{"compound": "rock-salt titanium nitride", "method": "DFT-r2SCAN", "density of states within about 0.4 eV of the Fermi level [states/eV per atom]": 0.398}
{"compound": "nickel monoaluminide", "space_group": "R-3m, #166", "system": "neutral H(i), 32-atom supercell under +1.6% (0001) biaxial strain ({111} of the parent cubic lattice)", "method": "DFT-r2SCAN", "density of states within about 0.4 eV of the Fermi level [states/eV per atom]": 0.420}
{"compound": "VSn2PtS8", "space_group": "P2, #3", "method": "PBE+D3(BJ)", "remark": "doubtful: the cell's symmetry or starting geometry may have kept it from a lower structure", "density of states within about 0.4 eV of the Fermi level [states/eV per atom]": 0.360}
{"compound": "ordered Pd2Ge0.5Si0.5", "space_group": "P-6, #174", "method": "DFT-r2SCAN", "density of states within about 0.4 eV of the Fermi level [states/eV per atom]": 0.209}
{"compound": "La3Pt3InGa2", "space_group": "Amm2", "method": "DFT-PBEsol", "density of states within about 0.4 eV of the Fermi level [states/eV per atom]": 0.624, "energy of mixing from LaPtIn and LaPtGa in the P-62m structure [meV/atom]": 3.796}
{"compound": "Al4Zr2C5", "space_group": "R-3m, #166", "system": "Sn(Al) (site 2 of 2), doped with 25% tin", "method": "WC", "density of states within about 0.4 eV of the Fermi level [states/eV per atom]": 0.110}
{"compound": "titanium diselenide", "system": "Sb(Ti) in a sheet, biaxial strain ε_∥ = +3%, Sb doping level 8.33%", "method": "WC", "density of states within about 0.4 eV of the Fermi level [states/eV per atom]": 0.257}
{"compound": "ThAgPO", "space_group": "P4/nmm, #129", "method": "DFT-r2SCAN", "density of states within about 0.4 eV of the Fermi level [states/eV per atom]": 0.016}
{"compound": "TaSnSe4", "space_group": "P-3m1, #164", "system": "Bi(Ta), 1/4 substitution", "method": "PBE+D3(BJ)", "density of states within about 0.4 eV of the Fermi level [states/eV per atom]": 0.217}
{"compound": "MnTe", "space_group": "P63/mmc", "system": "neutral C interstitial, 32-atom cell", "method": "DFT-PBEsol", "remark": "not the ground state", "density of states within about 0.4 eV of the Fermi level [states/eV per atom]": 0.897, "spin polarisation near the Fermi level [%]": -32.81, "net spin moment of the cell [μB]": 56.83}
{"compound": "RbBi2", "space_group": "Fd-3m, #227", "system": "Cd(Bi), doped with 6.25% cadmium", "method": "DFT-r2SCAN", "remark": "doubtful", "density of states within about 0.4 eV of the Fermi level [states/eV per atom]": 0.381}
{"compound": "ZrNbN2", "space_group": "Pmma", "system": "neutral N vacancy (next to 2 Nb and 4 Zr), 32-atom cell", "method": "DFT-PBE", "density of states within about 0.4 eV of the Fermi level [states/eV per atom]": 0.406}
{"compound": "ordered Ta0.6Nb0.4C", "space_group": "I4/mmm, #139", "system": "B(C) (next to 4 Nb and 2 Ta), doped with 20% boron", "method": "DFT-r2SCAN", "density of states within about 0.4 eV of the Fermi level [states/eV per atom]": 0.324}
{"compound": "YSe", "space_group": "Immm", "method": "DFT-PBEsol", "density of states within about 0.4 eV of the Fermi level [states/eV per atom]": 0.473, "Drude plasma energy (mean over directions) [eV]": 6.531, "resistivity times mean free path, ρλ (mean over directions) [10⁻¹⁶ Ω m²]": 10.47}
{"compound": "Co3PdSi4", "space_group": "R3", "method": "DFT (LDA)", "remark": "doubtful", "density of states within about 0.4 eV of the Fermi level [states/eV per atom]": 0.354}
{"compound": "MoGaAs", "space_group": "Fmm2, #42", "system": "neutral Mo(As), +0.8% biaxial strain in the (110) plane, 27-atom supercell", "method": "rev-vdW-DF2", "density of states within about 0.4 eV of the Fermi level [states/eV per atom]": 0.412}
{"compound": "MgSc", "space_group": "R-3m, #166", "method": "DFT-PBEsol", "density of states within about 0.4 eV of the Fermi level [states/eV per atom]": 1.077}
{"compound": "C15 NbCr2", "space_group": "Fd-3m", "system": "neutral Nb vacancy, 24-atom cell", "method": "DFT (LDA)", "remark": "doubtful: the average over energy may be far from the value at the Fermi level itself, and can even change the other way", "density of states within about 0.4 eV of the Fermi level [states/eV per atom]": 0.934}
{"compound": "A15 trimolybdenum silicide", "space_group": "Pm-3n, #223", "system": "As(Si), 1/8 substitution", "method": "DFT-PBEsol", "density of states within about 0.4 eV of the Fermi level [states/eV per atom]": 0.515}
{"compound": "SnCSi6", "space_group": "Pm, #6", "method": "DFT-PBE", "density of states within about 0.4 eV of the Fermi level [states/eV per atom]": 0.164}
{"compound": "bcc potassium", "method": "PBE+rVV10L", "density of states within about 0.4 eV of the Fermi level [states/eV per atom]": 0.764, "Drude plasma energy (mean over directions) [eV]": 4.286, "resistivity times mean free path, ρλ (mean over directions) [10⁻¹⁶ Ω m²]": 21.29, "measured": "plasma energy 3.9 eV"}
{"compound": "NbMoSn2S5Se3", "space_group": "Cm, #8", "method": "DFT (LDA)", "remark": "doubtful: the average over energy may be far from the value at the Fermi level itself, and can even change the other way", "density of states within about 0.4 eV of the Fermi level [states/eV per atom]": 0.445}
{"compound": "LiMoC2", "space_group": "R-3m, #166", "system": "Bi(Mo), 1/7 substitution", "method": "DFT (LDA)", "remark": "doubtful: the cells may differ in a second way, such as a distortion that only some of them made, so their differences needn't come from the stated change", "density of states within about 0.4 eV of the Fermi level [states/eV per atom]": 0.491}
{"compound": "NbGe2", "space_group": "P3212", "method": "MS2", "density of states within about 0.4 eV of the Fermi level [states/eV per atom]": 0.347}
{"compound": "Nb4As3N", "space_group": "C2, #5", "method": "DFT-r2SCAN", "density of states within about 0.4 eV of the Fermi level [states/eV per atom]": 0.233}
{"compound": "HfSeTe", "space_group": "P-6m2", "system": "Ta substituting for Hf (next to 6 Te), 25% Ta", "method": "DFT-r2SCAN", "density of states within about 0.4 eV of the Fermi level [states/eV per atom]": 0.426}
{"compound": "rammelsbergite (nickel diarsenide)", "system": "Cu(Ni), 1/8 substitution", "method": "DFT-PBEsol", "density of states within about 0.4 eV of the Fermi level [states/eV per atom]": 0.390}
{"compound": "MoRuN2", "space_group": "P63/mmc", "system": "Sn substituting for Mo, 25% Sn", "method": "DFT-PBE", "density of states within about 0.4 eV of the Fermi level [states/eV per atom]": 0.692}
{"compound": "ZrTa2Si9C12", "space_group": "P31m, #157", "method": "DFT-PBEsol", "density of states within about 0.4 eV of the Fermi level [states/eV per atom]": 0.236, "energy of mixing from TaSi3C4 and ZrSi3C4 in the P3m1 structure [meV/atom]": -0.332}
{"compound": "A15 Ta3Ge", "space_group": "Pm-3n, #223", "system": "neutral Ge(Ta), 32 atoms per supercell", "method": "DFT-PBE", "density of states within about 0.4 eV of the Fermi level [states/eV per atom]": 0.713}
{"compound": "PtTe", "space_group": "R-3m, #166", "system": "neutral Te(Pt), 28 atoms per supercell", "method": "DFT-PBE", "density of states within about 0.4 eV of the Fermi level [states/eV per atom]": 0.490}
{"compound": "ordered Mo0.25W0.75Te2", "space_group": "Pm, #6", "system": "Br(Te) (site 7 of 8), doped with 12.5% bromine", "method": "rev-vdW-DF2", "density of states within about 0.4 eV of the Fermi level [states/eV per atom]": 0.290}